Formula & Case & Theory & Remark & Surface-normal component of the infrared intensity per cell [km/mol] \\
\hline
alpha-cristobalite SiO$_2$ (101) surface carrying 4.9 × 10¹⁴ single silanols/cm² & band of the Si-O stretch of OH bonded to Si (mixed with the motion of the slab's own bonds; one mode per cell) at the reacting site after the step O-Hf(OMe)3* + H2S → O-Hf(OMe)2(SH)* + MeOH (earlier: Hf(OMe)4 monomer binds at O-H and loses OMe as MeOH), in-plane cell area of 1.6 nm² & r²SCAN+rVV10 & not checked against measurements; the product may have lower forms & 24 \\